When the second intermediate in the aqueous cleavage of the In-As bond of In(OH)2(H2O)-AsH2 (a cluster model of InAs) by HBr (3 further explicit waters, etchant at 1 mol/L, its parts already together, a path on which the metal first binds the new group; at this point: with the bond whole and a new group other than water on the metal) is calculated with ωB97M-V/SMD//B3LYP-D4, the In-As WBO (bond to leaving group) is 0.61, the IAO atomic charge at the In centre is 1.28 e, the net atomic charge of the leaving As from IAO population analysis is 0.34 e and the In-Br WBO (newly formed bond) is 0.66.
When scission of surface-bound CCC into surface-bound C2 and a carbon adatom on Mo(111) is calculated with RPBE//rev-vdW-DF2, the activation energy (E$_{a}$) relative to the adsorbed reactant state is 0.64 eV.
We ran r²SCAN+rVV10 on BCl$_{3}$ on the (101) surface of α-cristobalite SiO$_{2}$ carrying 4.9 F atoms per nm² (coverage 0.61 × 10¹⁴ cm⁻², molecular state) (remark: not checked against measurements) and found that its E$_{slab}$+ads − E$_{slab}$ − E$_{ads}$,free is -0.35 eV.
When interstitial N at the Si-terminated CoSi$_{2}$(111)/Ta-terminated WC-type TaN(0001) coincidence interface (solute at its lowest-energy site, one per 0.86 nm², with TaN strained -2.2% and -2.2% to fit a 7:12 surface-cell match at 10.9° rotation) is calculated with r2SCAN meta-GGA (remark: an idealized interface, with no sites tried inside the TaN), the shortest N-Si distance from the solute is 1.79 Å, the shortest N-Co distance from the solute is 2.02 Å, the shortest N-Ta distance from the solute is 2.02 Å, the Bader charge of the N solute is -1.84 e and the Voronoi atomic volume of segregated N is 9.9 Å³.
When F⁻-induced Si–N bond scission in Si(OH)F$_{2}$-NHSiH$_{3}$ (a cluster representing silicon nitride) in water (with 3 extra explicit water molecules and 1 M etchant, via an associative route) is calculated with LC-ωPBE-D3(BJ)/SMD//B3LYP-D4 (remark: this method missed its lab check; the change with temperature is unreliable; ωB97M-V's Si-N barriers are far below those from measured etch rates), the log10(k$_{Eyring}$/s⁻¹) per bond at 80 °C with 1 mol/L etchant is 4.1.
When fluorine in an interstitial position in rhombohedral LaAlO$_{3}$ in No. 167 (at the energy minimum of the migration path) is calculated with GGA-PBEsol (remark: rough, as the host's stress is far from linear; a rival form or path lies close; depends on the cell's size; not checked against measurements), the lowest principal value of the defect elastic dipole, q = -1, Fermi energy at the valence-band maximum (expansion positive) is 4.1 eV, the elastic dipole P$_{mid}$ (intermediate eigenvalue, positive for outward expansion of the crystal), charge -1, E$_{F}$ = VBM is 5.8 eV and the most positive principal value of the elastic dipole tensor for charge state -1, Fermi level pinned at the VBM (positive for an expansive defect) is 40.2 eV.
We ran r²SCAN+rVV10 on polar orthorhombic Hf$_{0.25}$Zr$_{0.75}$O$_{2}$ (S.G. 29, Pca21), 3.12% O site vacancies, uncompensated (cell relaxed to zero stress, single Zr$_{24}$Hf$_{8}$O$_{62}$ SQS, all units switched together via the tetragonal structure) and found that its average displacement of the anions with respect to the cations is 0.611 Å and its path-averaged effective charge of an anion is -1.97 e.
When the gas-phase ion-pair formation e⁻ + TiF4(py) → TiF4⁻ + pyridine⁺ + e⁻ (py: pyridine) is calculated with PBE0-D3(BJ)//ωB97X-D3(BJ) (remark: not checked against measurements), the thermochemical threshold at 0 K is 8.20 eV.